First-principles data

Within mTASK, tetragonal CuGe<sub>2</sub>PtSr (#119) is found to have a density of states within about 0.2 eV of the Fermi level of 0.412 states/eV per atom.
Within LDA, tetragonal CoMo<sub>2</sub>Ni(1 0 0) (#139) (film thickness 7.4 Å) is found to have a density of states within about 0.2 eV of the Fermi level of 1.113 states/eV per atom, a spin polarisation near the Fermi level of -2.45 % and a largest spin moment on one atom of 0.401 μB.
hexagonal Co<sub>5</sub>Mo(10-10) (#189) (film thickness 7.5 Å) was studied in LDA, where its density of states within about 0.2 eV of the Fermi level equals 1.595 states/eV per atom, its spin polarisation near the Fermi level equals -48.56 % and its largest spin moment on one atom equals 1.412 μB.
hexagonal NNi<sub>3</sub>(11-20) (#182) (film thickness 4.5 Å) was studied in GAM, where its density of states within about 0.2 eV of the Fermi level equals 1.014 states/eV per atom.
Within HISS, tetragonal Mo<sub>5</sub>Nb<sub>4</sub>Ti (#123) is found to have a density of states within about 0.2 eV of the Fermi level of 0.762 states/eV per atom.
Within r2SCAN+SOC, a (1 0 0)-oriented surface of gersdorffite-Pca21 (AsNiS) (film thickness 11.2 Å) is found to have a density of states within about 0.2 eV of the Fermi level of 0.454 states/eV per atom.
Within HSE, a slab model of the (110) surface of InNbZr<sub>2</sub> (≈12 Å thick, In → Pb substitution at the outermost In sites) is found to have a density of states within about 0.2 eV of the Fermi level of 0.826 states/eV per atom.
tetragonal HfNiRhZn(1 0 0) (#119) (film thickness 8.1 Å) was studied in AM05, where its density of states within about 0.2 eV of the Fermi level equals 0.587 states/eV per atom.
Within LDA, the (100) surface of Ti6Ni2N (C2/m) (15.1 Å film) is found to have a density of states within about 0.2 eV of the Fermi level of 1.127 states/eV per atom.
monoclinic AlCoCu<sub>2</sub>(0 1 0) (#12) (film thickness 8.1 Å) was studied in r²SCAN, where its density of states within about 0.2 eV of the Fermi level equals 0.389 states/eV per atom, its spin polarisation near the Fermi level equals -14.70 % and its largest spin moment on one atom equals 1.858 μB.
The (100) surface of ScRuCoP2 (I-4m2) (3.8 Å film) was studied in MS0 (remark: doubtful), where its density of states within about 0.2 eV of the Fermi level equals 0.388 states/eV per atom.
orthorhombic Al<sub>8</sub>Ir<sub>2</sub>Rh(0 0 1) (#71) (film thickness 17.1 Å) was studied in SOGGA, where its density of states within about 0.2 eV of the Fermi level equals 0.323 states/eV per atom.
Within HSE12s, hexagonal B<sub>2</sub>Ti(10-11) (film thickness 10.1 Å) is found to have a density of states within about 0.2 eV of the Fermi level of 0.231 states/eV per atom.
orthorhombic SiW<sub>2</sub>(0 1 0) (#70) (film thickness 6.3 Å) was studied in HSE, where its density of states within about 0.2 eV of the Fermi level equals 0.543 states/eV per atom.
The (100) surface of ErPt (Pnma) (3.5 Å film) was studied in WC, where its density of states within about 0.2 eV of the Fermi level equals 9.234 states/eV per atom, its spin polarisation near the Fermi level equals -95.54 % and its largest spin moment on one atom equals 2.433 μB.
monoclinic Mo<sub>6</sub>Nb<sub>2</sub>W(1 1 0) (#12) (film thickness 8.4 Å) was studied in r²SCAN, where its density of states within about 0.2 eV of the Fermi level equals 0.835 states/eV per atom.